Simulation summary

When SrZn2N2 (space group P2/m) is calculated with optB88-vdW, the V/N is 15.1 Å³ per atom. When BaCaTi2O6 (space group P4/mmm) (P4/mmm-type order, 33% pairs of dissimilar atoms) is calculated with MACE-MPA-0 (machine-learned potential), the total-energy difference E − E(ordered Fm-3m) is -16.70 meV atom⁻¹.